Formula  Space group  Case  Method  Remark  Result
Mo  Im$\bar{3}$m  substrate-free layer, 4.01 nm thick, parallel to the (110) plane, 18 atomic layers, 300 K, current along [001]  PBEsol + non-self-consistent spin-orbit coupling on rescaled r2SCAN geometries  not checked against measurements  ballistic conductance per width 65.3 G₀/nm; ballistic conductance per cross-sectional area 1.27 ×10¹⁵ S/m²; ratio to the bulk's ballistic conductance per area 0.980; ratio to the bulk's conductivity (at the same constant relaxation time) 0.893
GeO⁺ + Cl dissociation pathway of isolated GeOCl⁺  -  -  ωB97M-V//ωB97X-D3(BJ)  not checked against measurements  dissociation energy at 0 K 2.56 eV
Ga$_{2}$O$_{3}$ in the amorphous state  -  Ga atom (neighbours O at 1.82, 1.84, 1.88 and 1.88 Å; nearest metal Ga at 3.11 Å; 4.18 Å from the defect) at an O vacancy (charge +1; the missing O was bonded to 3 Ga; nearest metals Ga at 1.7 Å, Ga at 2.5 Å, Ga at 2.6 Å, Ga at 3.6 Å and Ga at 3.6 Å)  r²SCAN  a learned potential made the glass; this form is never the stable one in HSE06  net s spin on the atom (in its PAW sphere) 0.004 electrons; net p spin on the atom (in its PAW sphere) 0.003 electrons; net d spin on the atom (in its PAW sphere) 0.001 electrons
GaN  -  point defect Li$_{\mathrm{Ga}}$, charge +1, spin 3/2, about Cs symmetry, nucleus: Ga with 4 N at 1.93 to 1.95 Å, 1.95 Å from the atom with the most spin  r2SCAN on HSE06 geometries  a lower, rearranged state exists; the ground state is unsure; the isotropic part lacks core polarization; in a test radical the isotropic part was over 25% off the all-electron value  isotropic ⁶⁹Ga hyperfine coupling a -33.1 MHz; axial ⁶⁹Ga hyperfine coupling b (A∥ = a + 2b) 0.45 MHz
C dangling bond (backed by three Si, a C adatom over a second-layer C) with added H near the interface of SiO2 on the polar faces of 4H-SiC (model 2)  -  0.4 Å into the amorphous SiO2 from interface 1, the Si face, (0001), of 4H-SiC against SiO2  r²SCAN  one site in one model; a lower structure may be missing; the defect moves or rebonds away from this site; the same calculation in HSE06 missed its lab check  transition level above valence band of 4H-SiC (+2/0) 0.31 eV
first transition state in the aqueous cleavage of the Si-O bond of Si(OSiH3)2(OH)-OSiH3 (a cluster model of SiO2) by HO2⁻ (keeping its O-O bond)  -  3 further explicit waters, etchant at 1 mol/L, associative path; at this point: Si-O forms  B3LYP-D4/C-PCM  -  Si-O distance (bond to the leaving group) 1.633 Å; magnitude of the imaginary frequency 117 cm-1; Si-O distance (forming bond) 2.517 Å; angle between the forming bond and the bond to the leaving group 76 degrees
NbIr3  Pm-3m  -  r2SCAN + Boltzmann transport with electron-phonon scattering  this method missed its lab check on Hall coefficients for a constant mean free path  ordinary weak-field Hall coefficient at 295 K (negative if electron-like) 5.98 ×10⁻¹⁰ m³/C; phonon-limited Hall mobility at 295 K 78 cm²/(V s)
polar orthorhombic (Pca21) ZrO2 with Sr on 3.12% of the cation sites and compensating vacancies on 1.56% of the O sites  -  (001) film at +1% biaxial strain, one quasi-random Zr31SrO63 cell, uniform polarization reversal with oxygen crossing the cation planes, through Pbcm  LDA  the same calculation in r2SCAN+rVV10 missed its lab check; real films switch at far lower fields  intrinsic coercive field from the path's steepest slope (forward) 15.1 MV/cm; intrinsic coercive field from the path's steepest slope (backward) 15.1 MV/cm
BN  F$\bar{4}$3m  point defect Cl$_{\mathrm{i}}$  G0W0@r2SCAN + r2SCAN relaxation energies  a lower state may be missing; the host's gap may be too narrow; not converged with the cell's size; not checked against measurements  transition level above valence band (+1/0) 3.95 eV
[Ru(C$_{2}$H$_{7}$NO)$_{2}$(H$_{2}$O)$_{2}$]³⁺(aq)  -  octahedral, doublet, ligand bound by 2 alcohol OH and 2 amine N, protonated at coordinated alcohol O ×2; ligand, in any protonation state: ethanolamine  ωB97M-V/SMD//B3LYP-D4 with 12 explicit outer waters  a structure keeps a stray imaginary mode  total intrinsic atomic orbital charge on the outer waters 0.68 e
wurtzite Al$_{0.67}$Sc$_{0.33}$N with oxygen substituted on 12.5% of anion sites and a compensating cation-vacancy concentration of 4.17% of cation sites  -  stress-free, one quasi-random Al30Sc16N42O6 cell, uniform polarization reversal through the layered hexagonal structure  r²SCAN  -  spontaneous polarization (half the charge switched along c) 101.6 μC/cm²
gas-phase reaction SiF4(NMe3) → SiF4 + NMe3  -  -  PBE0-D3(BJ)  -  Si-N distance to the leaving ligand in the reactant 2.113 Å; total Wiberg-Mayer bond order to the leaving ligand 0.37; relaxed force constant of the bond that breaks 62 N/m; Bader charge on the leaving ligand in the reactant 0.10 e; electronic dissociation energy to unrelaxed fragments 166 kJ/mol
V$_{3}$GeN  Cmcm  r2SCAN structure, axes a < c < b  r2SCAN + SOC + Boltzmann transport with a constant mean free path  the same calculation in r2SCAN missed its lab check; a lower, magnetic state may exist; a component's sign depends on the scattering that is assumed  ordinary weak-field Hall coefficient at 295 K (negative if electron-like) (field along a) 0.454 ×10⁻¹⁰ m³/C; ordinary weak-field Hall coefficient at 295 K (negative if electron-like) (field along b) -0.859 ×10⁻¹⁰ m³/C; ordinary weak-field Hall coefficient at 295 K (negative if electron-like) (field along c) -3.18 ×10⁻¹⁰ m³/C; ordinary weak-field Hall coefficient at 295 K (negative if electron-like) (averaged over directions) -1.19 ×10⁻¹⁰ m³/C
SFCl → SCl + F (gas phase)  -  -  B2GP-PLYP-D3(BJ)//ωB97X-D3(BJ)  not checked against measurements  bond dissociation energy at 0 K 3.41 eV
slab model of the monoclinic HfO$_{2}$ (111) surface (P21/c, free-standing, 5 cation layers)  -  with 4 H2O taken up on each face per 49 Å² cell  r2SCAN+rVV10  not checked against measurements; sensitive to the arrangement of H  magnitude of the difference between its faces' vacuum levels 0.00 eV; change in ionisation energy from the bare film (from the bulk band edge, mean of both faces) -1.06 eV
reaction AsOCl(g) + e⁻ → AsO(g) + Cl⁻(g)  -  -  PBE0-D3(BJ)//ωB97X-D3(BJ)  not checked against measurements  thermochemical threshold energy at 0 K -0.04 eV
hydroxylated alpha-phase Al$_{2}$O$_{3}$ (0001) with 15.3 × 10¹⁴ bridging OH groups per cm²  -  C atom (in C2H6Al; bonded to 3 H and Al; C-Al 1.99 Å) of the adsorbed product of the step O-SiMe3* + Al2Me6 → O-Al2Me5* + SiMe4 (earlier: SiMe3(NMe2) binds at O-H and loses NMe2 as HNMe2), coverage 0.73 per nm²  HSE06 ΔSCF on r2SCAN+rVV10 geometries  its lab check passed, but had no case like this; the product may have lower forms  core-level C 1s binding energy (from the vacuum level of the adsorbate-free surface, calibrated to one measured line) 287.71 eV
interstitial Tl solute atom in hydrogen-containing amorphous silicon nitride (SiN:H, 20% H)  -  charge +1, Fermi level at mid-gap, mean over cells' lowest sites  r2SCAN+rVV10 on r2SCAN geometries  not checked against measurements; the glass is a bond-switching model; the guest binds to a flaw of the glass in some cells  solution energy (against bulk Tl) 0.75 eV; solution energy (against a free Tl atom) -1.61 eV
clean NiSi(010) surface (indexed in Pnma with b as the shortest axis)  -  N atom (bonded to O and Co, and to Si and Ni of the surface) of intact adsorbed Co(CO)3(NO), coverage 0.89 per nm²  r2SCAN ΔSCF on r2SCAN+rVV10 geometries  not checked against measurements; the thin slab distorts; the surface is metastable, as it has a lower form; partly dissociated, with a bond stretched by over 18%; a bond of the surface opens  core-level N 1s binding-energy shift (relative to N bonded to O and Co in gaseous Co(CO)3(NO), after adding the adsorbate-free surface's work function) -5.21 eV; initial-state part of the N 1s shift (relative to N bonded to O and Co in gaseous Co(CO)3(NO), after adding the adsorbate-free surface's work function) -2.19 eV; final-state (screening) part of the N 1s shift (relative to N bonded to O and Co in gaseous Co(CO)3(NO), after adding the adsorbate-free surface's work function) -3.02 eV
precursor complex in the gas-phase ligand metathesis of MoO$_{2}$Br$_{2}$ with AlH(CH$_{3}$)$_{2}$ giving MoH(O)$_{2}$Br and Al(CH$_{3}$)$_{2}$Br  -  singlet  ωB97X-D3(BJ)  -  Mo-Br distance (bond that the reaction breaks) 2.39 Å; Mo-Br Mayer bond order (bond that the reaction breaks) 1.12; Al-H distance (bond that the reaction breaks) 1.69 Å; Al-H Mayer bond order (bond that the reaction breaks) 0.52; Mo-H distance (bond that the reaction forms) 2.06 Å; Mo-H Mayer bond order (bond that the reaction forms) 0.40
gallium substituting for zinc at the 180-degree domain wall on (21$\bar{3}$0) in wurtzite ZnO  -  an IDB* with a kink every 2½ cells, whose step moves those kinks, charge +1, one defect per 89 Å² of wall  r2SCAN on r2SCAN+rVV10 geometries  not checked against measurements  barrier for the same area of wall without the defect 0.486 eV
delta-Ni$_{2}$Al$_{3}$  -  -  rev-vdW-DF2  -  harmonic enthalpy of formation at 298 K -0.623 eV/atom
aqueous cleavage of the Ge-N bond of Ge(OH)3-NHGeH3 (a cluster model of germanium oxynitride) by HCl  -  3 further explicit waters, etchant at 1 mol/L, its parts already together, associative path  B3LYP-D4/C-PCM  this method missed its lab check  Gibbs energy rise at 25 °C (between the two points that set ωB97M-V's barrier) 40.4 kJ/mol
clean (111) surface of copper  -  reaction [C2H5O]* + HfCl4 → Cl* + [C2H5O]HfCl3 at a full inhibitor layer of ethanol (bound by EtOH → C2H5O* + ½ H2; 4.7 per nm²), 1.48 nm² cell, gas at 10 Pa  transition-state theory on optB88-vdW//r2SCAN+rVV10  not checked against measurements; a lower path may exist; from a constrained structure, not a true saddle; the top may be a constrained point on the way into the layer; with estimated vibrations  log10 of the rate constant of the reaction from the adsorbed state in s⁻¹ (250 °C) 10.1
beta-Si$_{3}$N$_{4}$  P6$_{3}$/m  point defect C$_{\mathrm{i}}$, net spin 2 μB at charge 0 and 1 μB at charge -1  HSE06  from an extrapolated curve; such barriers missed their lab check, and real ones can be far lower  classical capture barrier from the configuration-coordinate curves (hole capture at charge -1) 0.33 eV
[Fe(OH)$_{4}$]²⁻(aq)  -  tetrahedral, quintet  B3LYP-D4/C-PCM with no outer waters  -  O-H bond length of the most positive H 0.967 Å; zero-point energy 120.0 kJ/mol; harmonic wavenumber of the symmetric stretch of the bonds to Fe 421 cm-1; coordination number of Fe 4
amorphous Si$_{28}$B$_{24}$N$_{54}$C$_{8}$H$_{10}$ cell representing SiBCN with 8 at.% H  -  reaction B-C + NH3 → B-NH2 + H-C of one molecule with one B-C bond, at one 1.64 Å bond picked for a low transition state and for a low product, with the attacked B bonded to 1 N and 2 C, and the leaving C to 2 B and 2 Si at angles of 91°, 117° and 121° to the bond  transition-state theory on r2SCAN+rVV10  not checked against measurements; the glass is a bond-switching model; this glass's gap and easiest reactions may be those of defects; no tunnelling or back reaction  log10 of the rate constant in s⁻¹ (once the molecule is beside the bond, 400 °C) 5.7; log10 of the rate per bond in s⁻¹ (in equilibrium with the gas at 1 bar, 400 °C) 5.5; log10 of the rate constant in s⁻¹ (once the molecule is beside the bond, 900 °C) 8.9; log10 of the rate per bond in s⁻¹ (in equilibrium with the gas at 1 bar, 900 °C) 5.2
aqueous-phase reaction between H$_{2}$O and Si(OH)$_{3}$(AsH$_{2}$) forming Si(OH)$_{4}$ and AsH$_{3}$  -  undissociated molecules at 1 mol/L in pure water, no explicit solvent  ωB97M-V/SMD//B3LYP-D4  checked against only a few measurements  Gibbs energy of reaction at 25 °C -92.3 kJ/mol; electronic energy of reaction -77.8 kJ/mol
gas-phase reaction e + RuH$_{2}$F$_{2}$ → RuH$_{2}$F⁺ + F + 2e with rearrangement of the fragment ion  -  -  PBE0-D3(BJ)//ωB97X-D3(BJ)  not checked against measurements  thermochemical threshold energy at 0 K 13.09 eV
polar orthorhombic (Pca21) ZrO2 with Sr on 6.25% of the cation sites and compensating vacancies on 3.12% of the O sites, with the dopants filling adjacent cation planes in turn, normal to the polar phase's c axis  -  stress-free, Zr30Sr2O62 cell, single domain, axis 1 the long one and 3 along the polarization as counted from fluorite  LDA  not checked against measurements  elastic constant C11 363 GPa; elastic constant C22 357 GPa; elastic constant C33 370 GPa; elastic constant C23 131 GPa; elastic constant C13 134 GPa; elastic constant C12 165 GPa
4H-SiC  P6$_{3}$mc  point defect O$_{\mathrm{C}}$, on the quasi-cubic site of C, net spin 1 μB at charge +1 and 0 μB at charge 0, in a metastable form at charge +1  HISS + one-dimensional multiphonon theory with HSE06 coupling  such values missed their lab check badly, and real capture can be far faster  direct multiphonon capture cross-section at 300 K (hole capture at charge 0) 1.4e-17 cm²
1L-NbOI$_{2}$ (NbOI$_{2}$-type)  -  at -4% biaxial strain, relaxed from a polar start  HSE06 on r2SCAN+rVV10 geometries  not checked against measurements; it has no polar well  valence band maximum relative to the vacuum above (at Γ) -5.485 eV; conduction band minimum relative to the vacuum above (at Γ) -4.173 eV